Computed values

[r2SCAN] amorphous InGaZnO4 of low density (5.53 g/cm³), In atom (bonded to 6 O; 2.89 Å from the defect) at an O vacancy holding one H (charge +1; as H on metal; the missing O was bonded to 2 In, 1 Ga and 1 Zn; nearest metals Ga at 1.7 Å, Zn at 2.0 Å, In at 2.6 Å, In at 2.9 Å and Ga at 3.2 Å) (remark: not checked against measurements; a learned potential made the glass; without the cell's charged background, about 0.2 eV higher per unit of positive charge; with the core hole its sign may differ): In 1s binding energy shift in the initial-state approximation, relative to the In mean in the pristine film = 0.03 eV, defect-induced initial-state shift in the In 1s binding energy of the same atom = -0.15 eV